First-principles data

N1 Sc2 (No. 186)
functional: r2SCAN+D3(BJ)-ATM
calculated electronic band gap: 0.00 eV

Hf1 Pt3 S8 (No. 164)
functional: MACE-MPA-0+D3(BJ) (machine-learned potential)
softest optical mode frequency at q = 0 (negative if unstable): 19.85 cm^-1

Ag1 Ca1 La1 Te3 (No. 11)
functional: rSCAN
orientationally averaged effective hole mass (harmonic average): 0.443 m0

Ac2 Br2 S1 Se1 (No. 115), (001) plane strained biaxially by +0.5%
functional: r2SCAN
cell volume per atom: 33.6 Å3/atom

Br6 Hf1 Rb2 (No. 87)
functional: PBEsol
incompressibility: 11 GPa

MoSiGe (P3212)
functional: r2SCAN+rVV10
cell volume per atom: 14.1 Å3/atom

Au1 Hf1 Sn1 (No. 216)
functional: optB88-vdW
density of states within about 0.2 eV of the Fermi energy: 0.759 states/eV per atom
mean Fermi velocity ⟨vF⟩: 4.117 10⁵ m/s

Mg1 Pb3 Se6 Sn2 (No. 156)
functional: r2SCAN
cell volume per atom: 27.3 Å3/atom

Bi1 In1 Pd1 (No. 186)
functional: r2SCAN+rVV10
cell volume per atom: 24.0 Å3/atom

Au2 Ga1 Y3 (No. 123), ε_[100] = +0.75%, uniaxial
functional: HSE12s+SOC
calculated electronic band gap: 0.00 eV

Ba1 Co1 La1 O4 (No. 107)
functional: MACE-MPA-0 (machine-learned potential)
G_VRH: 40.05 GPa
aggregate Young's modulus Y (VRH): 104.2 GPa
elastic stiffness constant C11: 126.8 GPa
elastic stiffness constant C12: 73.81 GPa
elastic stiffness constant C13: 64.26 GPa
elastic stiffness constant C33: 124.7 GPa

Co2 Mg1 Mn1 (No. 123), (001) plane strained biaxially by -1.5%
functional: LDA
magnetic moment per atom: 0.84 μ_B/atom

P1 Ru1 (No. 63)
functional: PBEsol
cell volume per atom: 14.8 Å3/atom

Ba1 C1 F2 Mg1 O3 (No. 176)
functional: PBEsol
G_VRH: 33.10 GPa
aggregate Young's modulus Y (VRH): 85.19 GPa
elastic stiffness constant C11: 127.9 GPa
elastic stiffness constant C12: 72.30 GPa
elastic stiffness constant C13: 35.04 GPa

perovskite SrFeO3
functional: r2SCAN
cell volume per atom: 11.2 Å3/atom

ZrGa2-type TiAl2
functional: PET-OMat-S (machine-learned potential)
softest optical mode frequency at q = 0 (negative if unstable): 212.4 cm^-1